First-principles data

Q: What does LDA give for monoclinic SnZrS4 (space group C2/m, monoclinic)?
A: The average DOS within approximately ±0.2 eV of the Fermi level is 0.154 states/eV per atom.

Task: estimate the PET-OMat-S (machine-learned potential) result for hexagonal Co3TiB2 (space group P6/mmm, hexagonal).
Answer: lowest optical-branch frequency at the BZ center (negative for an imaginary mode) 87.95 cm⁻¹

Task: estimate the r²SCAN result for trigonal Pr2O2Se (space group P-3m1, trigonal) (using the Pr2O2S cell parameters) (remark: doubtful: the cell isn't fully relaxed).
Answer: magnetization M 0.80 Bohr magnetons per atom

Task: estimate the HSE result for monoclinic BaSbAs2 (space group C2/m, monoclinic) (at a pressure of 4 GPa).
Answer: theoretical E_gap 0.00 eV

Q: What does LDA give for AlSe2 (space group P-3m1) (remark: doubtful: it includes the strain energy of another functional's geometry)?
A: The total energy with respect to the P1 structure is 24.00 meV/atom.

Task: estimate the rVV10 result for orthorhombic MoReTaZrS8 (space group Pmm2, orthorhombic).
Answer: average volume per atom 19.7 Å³/atom

Q: What does r²SCAN give for tetragonal Ni2AgCu5 (space group I4/mmm, tetragonal)?
A: The average DOS within approximately ±0.2 eV of the Fermi level is 0.536 states/eV per atom, the shear modulus (VRH average) is 55.02 GPa, the Young's modulus (Voigt–Reuss–Hill average) is 148.6 GPa, the C11 is 210.3 GPa, the C12 is 132.9 GPa and the C13 is 151.7 GPa.

Q: What does HSE give for orthorhombic IrB (space group Cmcm, orthorhombic) (under biaxial strain of +1.5% in the (010) plane)?
A: The theoretical E_gap is 0.00 eV.

Q: What does r²SCAN give for rhombohedral Ca4P2HBr (space group R-3m, rhombohedral)?
A: The theoretical direct band gap is 2.106 eV.

Task: estimate the r²SCAN+SOC result for Zr3RuZn2 (space group I4/mmm) (I4/mmm order with 56% unlike pairs) (remark: doubtful: it includes the strain energy of another functional's geometry).
Answer: formation energy per atom -0.41 eV/atom

Task: estimate the SCAN+rVV10 result for beta-cristobalite SiO2 (space group I-42d, tetragonal).
Answer: hole effective mass (harmonic mean over directions) 3.678 m₀

Task: estimate the HSE result for orthorhombic SnSc2Sb (space group Cmcm, orthorhombic).
Answer: average volume per atom 24.5 Å³/atom